crystal  space group  case  functional  remark  result
Ca-Pd-Au-Ga compound CaPdAuGa$_{2}$  -  slab model of the (100) surface, ca. 8 Å thick, in the ordered crystal's own setting, outermost Au sites occupied by Cu  r²SCAN  -  density of states within about 0.2 eV of the Fermi level 0.625 states/eV per atom
Ti-Ni-Ga compound TiNi$_{2}$Ga  P4/mmm  (110) face, 4.3 Å thick  LDA  -  density of states within about 0.2 eV of the Fermi level 0.752 states/eV per atom
Ca-Ni-In compound CaNiIn$_{2}$  -  slab model of the (001) surface, t ≈ 8 Å, outermost In atoms replaced with Cd  HSE06  -  density of states within about 0.2 eV of the Fermi level 0.378 states/eV per atom
ytterbium iron germanide (YbFe$_{2}$Ge$_{2}$)  I4/mmm  (100) face, 5.8 Å thick  HISS  -  density of states within about 0.2 eV of the Fermi level 0.266 states/eV per atom; spin polarisation near the Fermi level -1.89 %
TiV2  I4/mmm  (110) surface, 4.3 Å film  PBEsol  -  density of states within about 0.2 eV of the Fermi level 1.736 states/eV per atom
LaIrGe$_{2}$Si(100) surface  I4mm  4.4 Å thick  r²SCAN  -  density of states within about 0.2 eV of the Fermi level 0.642 states/eV per atom
MoRhCo2  P3m1  (11-20) surface, 6.6 Å film  r2SCAN+rVV10  -  density of states within about 0.2 eV of the Fermi level 0.986 states/eV per atom; spin polarisation near the Fermi level -30.99 %; largest spin moment on one atom 2.175 μB
LaYZn₂In₂(112̄0) slab  No. 164  4.6 Å film  vdW-DF3-opt2  -  density of states within about 0.2 eV of the Fermi level 1.032 states/eV per atom
titanium nickel silicide (Ti$_{2}$Ni$_{3}$Si$_{4}$)  Cmce  (110) face, 4.7 Å thick  PBEsol  -  density of states within about 0.2 eV of the Fermi level 0.826 states/eV per atom
Y-Zn-In compound Y$_{2}$ZnIn  P4/mmm  (110) face, 7.6 Å thick  HSE06  -  density of states within about 0.2 eV of the Fermi level 0.642 states/eV per atom
Pt-Ni-Cu compound Pt$_{2}$NiCu$_{3}$  I4$_{1}$/amd  (001) face, 22.0 Å thick  optPBE-vdW  -  density of states within about 0.2 eV of the Fermi level 0.922 states/eV per atom
Ru-Pt-Cu-Al compound Ru$_{2}$PtCuAl$_{2}$  Cmmm  -  LDA  -  density of states within about 0.2 eV of the Fermi level 0.887 states/eV per atom
cobalt antimonide (Co$_{2}$Sb$_{3}$)  R$\bar{3}$c  (10$\bar{1}$1) face, 10.5 Å thick  r²SCAN  -  density of states within about 0.2 eV of the Fermi level 0.811 states/eV per atom
V-Co compound V$_{7}$Co  I4/mmm  (100) face, 6.2 Å thick  HSE12s  -  density of states within about 0.2 eV of the Fermi level 0.870 states/eV per atom
Co-Au-Sn compound CoAuSn$_{4}$  -  slab model of the (10$\bar{1}$0) surface, slab thickness ca. 8 Å, Miller indices {211} in the underlying cubic lattice, Sb substitution at the outermost Sn positions  optB86b-vdW  doubtful: a label or description may not fit the structure that was computed  density of states within about 0.2 eV of the Fermi level 0.557 states/eV per atom
In2CoNiSb2  R3m  (11-20) surface, 6.5 Å film  vdW-DF-C09  -  density of states within about 0.2 eV of the Fermi level 0.780 states/eV per atom
hafnium zirconium nitride (HfZr$_{2}$N)  R$\bar{3}$m  (11$\bar{2}$0) face, 6.4 Å thick  r²SCAN  -  density of states within about 0.2 eV of the Fermi level 0.992 states/eV per atom
PtNiSi  P4/nmm  (001) surface, 12.0 Å film  HSE06  -  density of states within about 0.2 eV of the Fermi level 0.166 states/eV per atom
yttrium cobalt germanide (Y$_{2}$Co$_{3}$Ge)  P6$_{3}$/mmc  (10$\bar{1}$0) face, 13.4 Å thick  PBEsol  -  density of states within about 0.2 eV of the Fermi level 1.196 states/eV per atom; spin polarisation near the Fermi level -12.75 %; largest spin moment on one atom 0.984 μB
YPdZn  P-62m  -  r²SCAN  -  density of states within about 0.2 eV of the Fermi level 0.686 states/eV per atom
Fe-Pt-Ga compound FePt$_{3}$Ga  C2/c  (010) face, 21.7 Å thick  PBEsol  -  density of states within about 0.2 eV of the Fermi level 0.676 states/eV per atom; spin polarisation near the Fermi level -37.31 %; largest spin moment on one atom 3.110 μB
Hf-Ti-Mn-Rh compound HfTiMnRh  -  slab model of the (110) surface, t ≈ 9 Å, outermost Mn atoms replaced with Re  PBEsol  -  density of states within about 0.2 eV of the Fermi level 0.766 states/eV per atom
Bi$_{3}$Te$_{2}$Se$_{2}$  C2/m  -  TASK  -  density of states within about 0.2 eV of the Fermi level 0.327 states/eV per atom
Mg-Sc-Cu-Ga compound MgScCu$_{2}$Ga$_{2}$  P$\bar{3}$m1  -  HSE06  -  density of states within about 0.2 eV of the Fermi level 0.344 states/eV per atom